Simulation summary

rev-vdW-DF2 run on reaction Ti(N(CH3)2)2Cl2* → Ti(CH3NCH2)(N(CH3)2)Cl2* + H* on Si-terminated C49-TiSi2(021) (axes a < c < b) (remark: this method missed its lab check; the barrier may be too low, as DFT didn't follow the whole path) finished: transition-state energy relative to the adsorbed reactant = 0.75 eV, apparent activation barrier, referenced to the gas-phase reactant = -0.94 eV
ωB97X-D3(BJ) run on the transition state of the gas-phase ligand exchange MoCp2Cl2 + SiH3N(CH3)2 → Mo(N(CH3)2)Cp2Cl + SiH3Cl, singlet path, step 2 of 2 finished: imaginary frequency magnitude = 258 1/cm, Hirshfeld group charge Q of the atoms originating from the first reactant = 0.19 e
r2SCAN on r2SCAN+rVV10 geometries run on non-passivated (11-20) surface of 4H-SiC, intact adsorbed HfCl4, adsorbed at a surface density of 0.93 × 10¹⁴ per cm² finished: adsorbate-induced vacuum level shift relative to the adsorbate-free surface = -0.12 eV
RPBE + harmonic transition-state theory on rescaled r2SCAN geometries and vibrations run on purple plague (AuAl2) [Fm-3m], B hopping between interstitial positions, lowest-energy state has B occupying an Au site with that Au displaced, partial pressures of B2H6 and H2 both 1 bar, assuming dilute solution and no compound (remark: not checked against measurements; the lowest interstitial has a host atom off its site, which may take a high barrier to reach; the barrier differs much at the rougher settings that chose the path) finished: log₁₀[Φ/(atoms m⁻¹ s⁻¹)] at 100 °C = -14.7, log₁₀[Φ/(atoms m⁻¹ s⁻¹)] at 400 °C = 4.7, log₁₀[Φ/(atoms m⁻¹ s⁻¹)] at 800 °C = 13.7